{"formula": "C18H12CuS12", "sg": "P-1, No. 2", "xc": "DFT (LDA)", "DOS near E_F (about ±0.4 eV) [states/eV per atom]": 0.137}
{"formula": "Mg3HfTi2Pd6", "sg": "Cmmm, No. 65", "xc": "hybrid DFT (HSE06)", "DOS near E_F (about ±0.4 eV) [states/eV per atom]": 0.514}
{"formula": "Hf2TaNbCr8", "sg": "P-4m2", "xc": "AM05", "DOS near E_F (about ±0.4 eV) [states/eV per atom]": 0.763}
{"formula": "Co3GaAl2", "sg": "I4/mmm, No. 139", "case": "I4/mmm configuration, 67% heteroatomic pairs", "xc": "N12", "DOS near E_F (about ±0.4 eV) [states/eV per atom]": 0.541, "configurational energy (P4/mmm ordering taken as zero) [meV atom⁻¹]": 4.097}
{"formula": "Ti4GaS8", "sg": "F-43m, No. 216", "xc": "LAK", "DOS near E_F (about ±0.4 eV) [states/eV per atom]": 0.647}
{"formula": "MgAu4P2", "sg": "P42/mnm", "xc": "DFT (r2SCAN)", "DOS near E_F (about ±0.4 eV) [states/eV per atom]": 0.153}
{"formula": "VPt4SSe9", "sg": "P3m1, No. 156", "xc": "rev-vdW-DF2", "DOS near E_F (about ±0.4 eV) [states/eV per atom]": 0.377, "spin polarization near the Fermi level [%]": 46.10, "largest on-site spin moment [Bohr magnetons]": 1.551}
{"formula": "Ru2CuAl6", "sg": "C2/c", "case": "-0.5% uniaxial strain along [010]", "xc": "DFT (r2SCAN)", "DOS near E_F (about ±0.4 eV) [states/eV per atom]": 0.448, "ΔE vs. the undeformed cell [meV atom⁻¹]": 0.116, "uniaxial stress σ (positive in tension) [GPa]": -0.476}
{"formula": "TaNb2WS8", "sg": "P-6m2, No. 187", "xc": "hybrid DFT (HSE06)", "DOS near E_F (about ±0.4 eV) [states/eV per atom]": 0.427}
{"formula": "Sc4SiSe2S", "sg": "Fmmm", "xc": "hybrid DFT (HSE06)", "DOS near E_F (about ±0.4 eV) [states/eV per atom]": 0.311}
{"formula": "PbCa2CuSi2O8", "sg": "P-3m1, No. 164", "xc": "MVS", "DOS near E_F (about ±0.4 eV) [states/eV per atom]": 0.183, "spin polarization near the Fermi level [%]": -99.99, "largest on-site spin moment [Bohr magnetons]": 0.754}
{"formula": "SbSe2", "sg": "Pa-3, No. 205", "xc": "rev-vdW-DF2", "DOS near E_F (about ±0.4 eV) [states/eV per atom]": 0.816, "relative total energy (C2/m phase taken as zero) [meV atom⁻¹]": 195.8}